Calculated properties

| formula | space group | case | functional | ionization energy [eV] |
|---|---|---|---|---|
| ordered In₀.₅Al₀.₅P₀.₇₅As₀.₂₅ | P3m1 | (11-20) surface, film 10.1 angstroms in thickness | LDA | 5.6 |
| alpha-cuprous aluminum tetrabromide | - | (101) surface, film 15.0 angstroms in thickness | r2SCAN | 5.8 |